With transition-state theory on rev-vdW-DF2//r2SCAN+rVV10, we obtain for the reaction N-HfCl3* + NH3 + NH3 → N-HfCl2(NH2)* + NH3·HCl (co-reactant's ligand exchange; following N-H* + HfCl4 → N-HfCl3* + HCl; the grafted Hf is bonded to one N and three NH2 of the surface) on β-Si3N4(0001) bearing 6.0 NH2 groups and 6.0 NH groups per nm² (cell cross-section 1.50 nm² parallel to the surface) (remark: r2SCAN+rVV10 missed its lab check on barriers; the products lie above the transition state) a common logarithm of the rate constant in s⁻¹ for the adsorbed reactant to cross the barrier at 100 °C of 1.8, a common logarithm of the rate constant in s⁻¹ for the adsorbed reactant to cross the barrier at 200 °C of 3.6, a common logarithm of the rate constant in s⁻¹ for the adsorbed reactant to cross the barrier at 300 °C of 4.8 and a common logarithm of the rate constant in s⁻¹ for the adsorbed reactant to cross the barrier at 400 °C of 5.6.

Calculations on the reaction GeH4(g) → GeH3* + H* (dissociative adsorption) at the two atoms of one dimer (bare Ge and bare Ge) on otherwise H-covered Si(001)-2×1 (2.36 nm² cell) with transition-state theory on ωB97M-V//r2SCAN+rVV10 with a CCSD(T) cluster correction (remark: r2SCAN+rVV10 missed its lab check on barriers) yield a common logarithm of the rate constant in s⁻¹ for the adsorbed reactant to cross the barrier at 800 °C of 9.0.

With transition-state theory on r2SCAN+rVV10, we obtain for the etch step *MoOCl2 + *Cl → MoOCl3(g) (the Mo is an adatom, and takes Cl from the terrace) on Mo(110) with its terrace covered by 3.6 Cl per nm² (simulation cell with a 1.12 nm² cross-section parallel to the surface) (remark: not checked against measurements; a higher saddle may lie on the way; the products lie above the transition state; the saddle may be that of another motion) a log10 of the first-order rate constant k (s⁻¹) for crossing the barrier at 25 °C of -0.3, a log10 of the first-order rate constant k (s⁻¹) for crossing the barrier at 250 °C of 5.0 and a log10 of the first-order rate constant k (s⁻¹) for crossing the barrier at 600 °C of 7.9.

Calculations on the reaction AsH2* + H* → AsH* + H2(g) (elimination from an adsorbed fragment; the group's H leaves with the other site's H) at two bonded surface atoms (Si-AsH2 and Si-H) on otherwise saturated H/Si(110) surface (calculated in a cell of 1.25 square nanometers) with transition-state theory on r2SCAN+rVV10 (remark: not checked against measurements; a spin crossing wasn't calculated) yield a common logarithm of the barrier-crossing rate coefficient in s⁻¹ at 400 °C of -1.1, a common logarithm of the barrier-crossing rate coefficient in s⁻¹ at 600 °C of 2.4, a common logarithm of the barrier-crossing rate coefficient in s⁻¹ at 800 °C of 4.6 and a common logarithm of the barrier-crossing rate coefficient in s⁻¹ at 1000 °C of 6.1.

With transition-state theory on HSE06-D3(BJ)//r2SCAN+rVV10 with a CCSD(T) cluster correction, we obtain for the etch step (*O)3SiF + HF(g) + H2O(g) → (*O)2SiF2 + *OH + H2O(g) (HF breaking the Si-O back bond, with H2O as the proton's relay) on F/α-cristobalite SiO2(101) at a coverage of 4.9 nm⁻² (computational cell spanning 1.63 nm² in the surface plane) (remark: r2SCAN+rVV10 missed its lab check on barriers; a lower path may exist) a log10 of the rate constant in s⁻¹ for passage from the adsorbed state through the TS at 25 °C of -7.1, a log10 of the rate constant in s⁻¹ for passage from the adsorbed state through the TS at 250 °C of 0.6 and a log10 of the rate constant in s⁻¹ for passage from the adsorbed state through the TS at 600 °C of 4.6.

Calculations on the reaction SnH3* → SnH* + H2(g) (elimination from an adsorbed fragment; the group's H leaves with one of its own H atoms) at the two atoms of one dimer (Ge-SnH3 and Ge-H) on otherwise hydrogen-terminated Ge(001) 2x1 surface (cell cross-section 2.56 nm² parallel to the surface) with transition-state theory on rev-vdW-DF2//r2SCAN+rVV10 (remark: not checked against measurements; a higher saddle may lie on the way; a lower path may exist; the surface rearranged as it relaxed) yield a base-10 logarithm of the barrier-crossing rate constant in s⁻¹ at 300 °C of 2.8, a base-10 logarithm of the barrier-crossing rate constant in s⁻¹ at 400 °C of 4.3 and a base-10 logarithm of the barrier-crossing rate constant in s⁻¹ at 500 °C of 5.4.

With transition-state theory on HSE06-D3(BJ)//r2SCAN+rVV10, we obtain for the reaction N-H* + AlBr3 → N-AlBr2* + HBr (first ligand exchange) on AlN(10-10) surface terminated by one NH2 per top-layer Al and one H per top-layer N (cell cross-section 0.93 nm² parallel to the surface) (remark: r2SCAN+rVV10 missed its lab check on barriers; the products lie above the transition state) a common logarithm of the rate constant in s⁻¹ for the adsorbed reactant to cross the barrier at 100 °C of 5.0, a common logarithm of the rate constant in s⁻¹ for the adsorbed reactant to cross the barrier at 200 °C of 6.5, a common logarithm of the rate constant in s⁻¹ for the adsorbed reactant to cross the barrier at 300 °C of 7.4 and a common logarithm of the rate constant in s⁻¹ for the adsorbed reactant to cross the barrier at 400 °C of 8.0.

With transition-state theory on r2SCAN+rVV10, we obtain for the etch step *AuF + *F → AuF2(g) (the Au is an adatom, and takes F from the terrace) on Au(111) with its terrace covered by 7.7 F per nm² (simulation cell with a 1.16 nm² cross-section parallel to the surface) (remark: not checked against measurements; the initial surface has a lower form; the products lie above the transition state) a log10 of the first-order rate constant k (s⁻¹) for crossing the barrier at 25 °C of 11.5, a log10 of the first-order rate constant k (s⁻¹) for crossing the barrier at 250 °C of 11.9 and a log10 of the first-order rate constant k (s⁻¹) for crossing the barrier at 600 °C of 12.2.

With transition-state theory on r2SCAN+rVV10, we obtain for the reaction SiH2Cl2(g) → SiH2Cl* + Cl* (dissociative adsorption) at the two atoms of one dimer (bare Si and bare Si) on otherwise H-covered Si(001)-2×1, with one Ga atom in the nearest like top site that isn't bonded to the site (no H on Ga, 2.36 nm² cell) (remark: this method missed its lab check on barriers) a common logarithm of the rate constant in s⁻¹ for the adsorbed reactant to cross the barrier at 800 °C of 11.3 and a common logarithm of the rate constant in s⁻¹ for the adsorbed reactant to cross the barrier at 1000 °C of 11.3.

With transition-state theory on rev-vdW-DF2//r2SCAN+rVV10, we obtain for the reaction O-H* + TiCl4 → O-TiCl3* + HCl (first ligand exchange) on amorphous Ta2O5 with 4.7 OH groups per square nanometer (cell cross-section 1.27 nm² parallel to the surface) (remark: r2SCAN+rVV10 missed its lab check on barriers; a lower path may exist; one patch of a glass that a learned potential made) a common logarithm of the rate constant in s⁻¹ for the adsorbed reactant to cross the barrier at 100 °C of 6.7, a common logarithm of the rate constant in s⁻¹ for the adsorbed reactant to cross the barrier at 200 °C of 8.1, a common logarithm of the rate constant in s⁻¹ for the adsorbed reactant to cross the barrier at 300 °C of 9.0 and a common logarithm of the rate constant in s⁻¹ for the adsorbed reactant to cross the barrier at 400 °C of 9.6.

With transition-state theory on RPBE//r2SCAN+rVV10, we obtain for the reaction NH2* + H* → NH3(g) (recombinative desorption) at an adatom and the nearest rest atom (N-H and Ga-NH2) on otherwise H-terminated GaN(0001)-(2×2) with N adatoms (cell cross-section 1.05 nm² parallel to the surface) (remark: r2SCAN+rVV10 missed its lab check on barriers; the products lie above the transition state) a base-10 logarithm of the barrier-crossing rate constant in s⁻¹ at 700 °C of 4.0, a base-10 logarithm of the barrier-crossing rate constant in s⁻¹ at 900 °C of 5.5 and a base-10 logarithm of the barrier-crossing rate constant in s⁻¹ at 1100 °C of 6.5.

With transition-state theory on HSE06-D3(BJ)//r2SCAN+rVV10, we obtain for the reaction C (second layer) + Si (top layer) → C (top layer) + Si (second layer) (direct exchange between the top two layers; the two bonded atoms swap places directly, with no adatom or vacancy to help) on bare Si(001)-2×1 surface (cell cross-section 2.36 nm² parallel to the surface) (remark: not checked against measurements; a bare dimer is flat rather than buckled in some state; a structure isn't fully relaxed; its electronic state is in doubt) a log10 of the rate constant in s⁻¹ from an intermediate at 400 °C of -0.9, a log10 of the rate constant in s⁻¹ from an intermediate at 600 °C of 2.4, a log10 of the rate constant in s⁻¹ from an intermediate at 800 °C of 4.4 and a log10 of the rate constant in s⁻¹ from an intermediate at 1000 °C of 5.8.

Calculations on the ligand transfer F* + NbCl5 → Cl* + NbFCl4, which hands Cl to a top Hf atom (originally bonded to 5 F and 1 O) on amorphous HfO2 with 6.7 F/nm² (simulation cell with a 1.19 nm² cross-section parallel to the surface) with transition-state theory on HSE06-D3(BJ)//r2SCAN+rVV10 (remark: r2SCAN+rVV10 missed its lab check on barriers; a higher saddle may lie on the way; a lower path may exist; one patch of a glass that a learned potential made; the barrier may be largely the molecule's release from another site; the products lie above the transition state; the surface is metastable, as it has a lower form) yield a lg(k/s⁻¹) at 150 °C, reactant already adsorbed of 0.5, a lg(k/s⁻¹) at 250 °C, reactant already adsorbed of 2.9 and a lg(k/s⁻¹) at 350 °C, reactant already adsorbed of 4.5.

With transition-state theory on HSE06-D3(BJ)//r2SCAN+rVV10, we obtain for the etch step HF(g) → F (on 1 Al) + H (on 1 O) (HF splitting its H-F bond, starting over Al and O) on a-Al2O3 with 7.2 F atoms/nm² (computational cell spanning 1.11 nm² in the surface plane) (remark: not checked against measurements; one patch of a glass that a learned potential made; the surface is metastable, as it has a lower form) a log10 of the rate constant in s⁻¹ for passage from the adsorbed state through the TS at 25 °C of 6.1, a log10 of the rate constant in s⁻¹ for passage from the adsorbed state through the TS at 250 °C of 9.1 and a log10 of the rate constant in s⁻¹ for passage from the adsorbed state through the TS at 600 °C of 10.7.

With transition-state theory on RPBE//r2SCAN+rVV10, we obtain for the reaction Al (second layer) + Si (top layer) → Al (top layer) + Si (second layer) (direct exchange between the top two layers; the two bonded atoms swap places directly, with no adatom or vacancy to help) on bare Si(001)-2×1 surface (cell cross-section 2.36 nm² parallel to the surface) (remark: not checked against measurements) a base-10 logarithm of the barrier-crossing rate constant in s⁻¹ at 400 °C of 4.5, a base-10 logarithm of the barrier-crossing rate constant in s⁻¹ at 600 °C of 6.6, a base-10 logarithm of the barrier-crossing rate constant in s⁻¹ at 800 °C of 7.9 and a base-10 logarithm of the barrier-crossing rate constant in s⁻¹ at 1000 °C of 8.9.

With transition-state theory on r2SCAN+rVV10, we obtain for the reaction O-H* + AlMe2Cl → O-AlMeCl* + CH4 (first ligand exchange) on hydroxyl-covered (0001) face of hexagonal La2O3 with an areal density of 10.0 OH nm⁻² (cell cross-section 1.20 nm² parallel to the surface) (remark: this method missed its lab check on barriers; a higher saddle may lie on the way; a lower path may exist) a common logarithm of the rate constant in s⁻¹ for the adsorbed reactant to cross the barrier at 100 °C of 0.8, a common logarithm of the rate constant in s⁻¹ for the adsorbed reactant to cross the barrier at 200 °C of 3.2, a common logarithm of the rate constant in s⁻¹ for the adsorbed reactant to cross the barrier at 300 °C of 4.8 and a common logarithm of the rate constant in s⁻¹ for the adsorbed reactant to cross the barrier at 400 °C of 5.9.